DFT results

LiH [Fm-3m] by vdW-DF-cx -> crystal density 0.80 g/cm³, formation energy with respect to competing phases -120 meV per atom [experimental value: density 0.78 g/cm³ (relative density)]
K3BP2 [P21/c] by r2SCAN+rVV10 -> crystal density 1.77 g/cm³, energy of cohesion 3.23 eV atom⁻¹ [experimental value: K3BP2 (monoclinic): density 1.802 g/cm³ (single crystal, X-ray density)]
Li2CuSi [F-43m] by r2SCAN -> crystal density 3.58 g/cm³, formation energy with respect to competing phases -15 meV per atom, energy of cohesion 3.21 eV atom⁻¹, N(EF) 0.25 per eV per atom
YRh3C [Pm-3m] by r2SCAN -> crystal density 9.51 g/cm³, energy of cohesion 6.16 eV atom⁻¹, N(EF) 0.09 per eV per atom
thallium(I) sulfide (Tl2S) [P63mc] by r2SCAN -> crystal density 7.70 g/cm³, formation energy with respect to competing phases 6 meV per atom, energy of cohesion 2.80 eV atom⁻¹ [experimental value: Tl2S (R-3): density 8.39 g/cm³ (298 K), cohesive energy 2.52 eV per atom (heats of formation)]
rocksalt yttrium phosphide by r2SCAN -> crystal density 4.34 g/cm³, formation energy with respect to competing phases -270 meV per atom, energy of cohesion 5.62 eV atom⁻¹, N(EF) 0.07 per eV per atom [experimental value: density 4.32 g/cm³ (X-ray), cohesive energy 5.446 eV per atom (heats of formation)]
KCO2(NO3) [Amm2] by PBEsol -> crystal density 1.66 g/cm³
Cs2Sn2S3 [I213] by r2SCAN+rVV10 -> crystal density 3.61 g/cm³, formation energy with respect to competing phases 77 meV per atom, energy of cohesion 3.46 eV atom⁻¹
Li5Ta5W3O24 [R3] by r2SCAN -> crystal density 7.46 g/cm³, formation energy with respect to competing phases 13 meV per atom, energy of cohesion 6.51 eV atom⁻¹
PdSeO3 [P21/m] by r2SCAN+rVV10 -> crystal density 5.16 g/cm³, formation energy with respect to competing phases 5 meV per atom, energy of cohesion 3.84 eV atom⁻¹
TlNbTe2 [R3m] by vdW-DF3-opt2 -> crystal density 8.38 g/cm³, formation energy with respect to competing phases 8 meV per atom, N(EF) 0.34 per eV per atom
Cs2TeS2 [Imm2] by r2SCAN -> crystal density 4.11 g/cm³, formation energy with respect to competing phases 30 meV per atom, energy of cohesion 2.89 eV atom⁻¹
Ra2PtGa [R3m] by r2SCAN -> crystal density 7.30 g/cm³, formation energy with respect to competing phases 32 meV per atom, energy of cohesion 3.48 eV atom⁻¹, N(EF) 0.87 per eV per atom
ThTe2S [P21/m] by r2SCAN+rVV10 -> crystal density 6.88 g/cm³, formation energy with respect to competing phases 67 meV per atom, energy of cohesion 5.04 eV atom⁻¹
Hf3HF11 [Ibam] by r2SCAN -> crystal density 6.78 g/cm³, formation energy with respect to competing phases 117 meV per atom, energy of cohesion 5.72 eV atom⁻¹
cesium sulfide (Cs2S) [P63/mmc] by r2SCAN+rVV10 -> crystal density 4.47 g/cm³, formation energy with respect to competing phases 34 meV per atom, energy of cohesion 2.79 eV atom⁻¹ [experimental value: Cs2S (Pnma): density 4.19 g/cm³ (direct density measurement), cohesive energy 191 kcal/mol, or 2.76 eV per atom (298 K)]